α-quartz SiO2 (P3221, #154), (As(Si)–B(Si)) defect complex, charge -1, spin 1/2, about C1 symmetry, nucleus: O with 1 B at 1.46 Å and 1 Si at 1.60 Å, 3.9 Å from the atom with the most spin | HSE06 (remark: this charge is never the stable one) | isotropic ¹⁷O hyperfine constant A_iso: -5.20 MHz | axial component of the ¹⁷O hyperfine tensor, (A∥ − A_iso)/2: -4.93 MHz | ¹⁷O quadrupole coupling constant: -5.74 MHz | electric field gradient asymmetry parameter: 0.38 | Voronoi spin population of the atom: 0.027 electrons | site-projected net spin of s character (PAW sphere): 0.001 electrons
baddeleyite-type HfO2, Co(Hf), charge +1, spin 1, about C1 symmetry, nucleus: O with 3 Hf at 2.04 to 2.17 Å, 4.01 Å from the atom with the most spin | DD-PBE0 on HSE06 geometries (remark: a lower, rearranged state exists; the ground state is unsure) | isotropic ¹⁷O hyperfine constant A_iso: -3.90 MHz | axial component of the ¹⁷O hyperfine tensor, (A∥ − A_iso)/2: -3.67 MHz | ¹⁷O quadrupole coupling constant: 1.22 MHz | Voronoi spin population of the atom: 0.040 electrons
monoclinic ZrO2 (P21/c, #14), Si(Zr), charge +1, spin 1/2, about C1 symmetry, nucleus: O with 3 Zr at 2.07 to 2.18 Å and 1 O at 2.38 Å, 2.38 Å from the atom with the most spin | PBEsol on HSE06 geometries | isotropic ¹⁷O hyperfine constant A_iso: -24.6 MHz | axial component of the ¹⁷O hyperfine tensor, (A∥ − A_iso)/2: -34.4 MHz | ¹⁷O quadrupole coupling constant: -3.22 MHz | Voronoi spin population of the atom: 0.222 electrons
bixbyite In2O3 (Ia-3), Cu on In's site, charge +1, spin 3/2, on the In site with 6 O at a mean 2.18 Å, about C1 symmetry, nucleus: O with 1 Cu at 2.05 Å and 3 In at 2.17 to 2.22 Å, 2.05 Å from the atom with the most spin | r²SCAN on HSE06 geometries (remark: the ground state is unsure; in a test radical the isotropic part was over 25% off the all-electron value) | isotropic ¹⁷O hyperfine constant A_iso: -17.3 MHz | axial component of the ¹⁷O hyperfine tensor, (A∥ − A_iso)/2: -9.24 MHz
A-La2O3, v(La), charge 0, spin 1/2, about C1 symmetry, nucleus: O with 4 La at 2.37 to 2.49 Å, 3.76 Å from the atom with the most spin | DD-PBE0 on HSE06 geometries (remark: a lower, rearranged state exists; the state is in doubt) | isotropic ¹⁷O hyperfine constant A_iso: -2.37 MHz | axial component of the ¹⁷O hyperfine tensor, (A∥ − A_iso)/2: -2.50 MHz | ¹⁷O quadrupole coupling constant: -0.87 MHz | Voronoi spin population of the atom: 0.013 electrons
θ-Al2O3, (v(Al)–v(O)) defect complex, charge -2, spin 1/2, on the Al site with 4 O at a mean 1.77 Å and the O site with 3 Al at a mean 1.83 Å, about Cs symmetry, nucleus: O with 4 Al at 1.80 to 2.06 Å, 1.93 Å from the atom with the most spin, mean of 2 alike | DD-PBE0 on HSE06 geometries | isotropic ¹⁷O hyperfine constant A_iso: -35.1 MHz | axial component of the ¹⁷O hyperfine tensor, (A∥ − A_iso)/2: -4.28 MHz | ¹⁷O quadrupole coupling constant: -0.92 MHz | Voronoi spin population of the atom: 0.042 electrons
rock-salt MgO, v(Mg), charge +1, spin 3/2, about C2v symmetry, nucleus: O with 5 Mg at 2.12 to 2.23 Å, with the most spin, mean of 2 alike | DD-PBE0 on HSE06 geometries (remark: HSE06, which gave the structure, may spread the hole too far) | isotropic ¹⁷O hyperfine constant A_iso: -17.3 MHz | axial component of the ¹⁷O hyperfine tensor, (A∥ − A_iso)/2: -41.0 MHz | ¹⁷O quadrupole coupling constant: -15.7 MHz | Voronoi spin population of the atom: 0.838 electrons
sinoite (Si2N2O), (B(Si)–H(i)) defect complex, charge -1, spin 1/2, about C1 symmetry, nucleus: O with 1 B at 1.48 Å and 1 Si at 1.60 Å, 2.29 Å from the atom with the most spin | r²SCAN on HSE06 geometries (remark: this charge is never the stable one; in a test radical the isotropic part was over 25% off the all-electron value) | isotropic ¹⁷O hyperfine constant A_iso: -26.4 MHz | axial component of the ¹⁷O hyperfine tensor, (A∥ − A_iso)/2: -8.43 MHz
rutile GeO2 (P42/mnm, #136), (N(O)–v(O)) defect complex, charge +2, spin 1/2, about C2v symmetry, nucleus: O with 3 Ge at 1.87 to 1.90 Å, 5.15 Å from the atom with the most spin, mean of 4 alike | DD-PBE0 on HSE06 geometries | isotropic ¹⁷O hyperfine constant A_iso: -0.54 MHz | axial component of the ¹⁷O hyperfine tensor, (A∥ − A_iso)/2: -0.38 MHz | ¹⁷O quadrupole coupling constant: 8.02 MHz | Voronoi spin population of the atom: 0.002 electrons
beta-Ga2O3, (Al(Ga)–O(i)) defect complex, charge -1, spin 1/2, on the Ga site with 6 O at a mean 2.00 Å, about C1 symmetry, nucleus: O with 3 Ga at 1.87 to 1.93 Å and 1 O at 2.13 Å, 2.13 Å from the atom with the most spin | HSE06 (remark: this charge is never the stable one) | isotropic ¹⁷O hyperfine constant A_iso: -50.1 MHz | axial component of the ¹⁷O hyperfine tensor, (A∥ − A_iso)/2: -29.4 MHz | ¹⁷O quadrupole coupling constant: 2.91 MHz | electric field gradient asymmetry parameter: 0.19 | Voronoi spin population of the atom: 0.162 electrons | site-projected net spin of s character (PAW sphere): 0.007 electrons
wurtzite ZnO (P63mc, #186), C(O), charge -1, spin 1/2, about C1 symmetry, nucleus: O with 4 Zn at 1.95 to 2.03 Å, 3.22 Å from the atom with the most spin | r²SCAN on HSE06 geometries (remark: in a test radical the isotropic part was over 25% off the all-electron value) | isotropic ¹⁷O hyperfine constant A_iso: -17.3 MHz | axial component of the ¹⁷O hyperfine tensor, (A∥ − A_iso)/2: -4.95 MHz
ZnGaInO4 (P2/m, #10), N(O), Ga and Zn ordered in rows, charge 0, spin 1/2, on the O site with 2 Ga and 2 Zn at a mean 2.03 Å, about Cs symmetry, nucleus: O with 1 Zn at 2.00 Å and 3 In at 2.15 to 2.16 Å, 2.93 Å from the atom with the most spin | r²SCAN on HSE06 geometries (remark: in a test radical the isotropic part was over 25% off the all-electron value) | isotropic ¹⁷O hyperfine constant A_iso: -9.56 MHz | axial component of the ¹⁷O hyperfine tensor, (A∥ − A_iso)/2: -4.72 MHz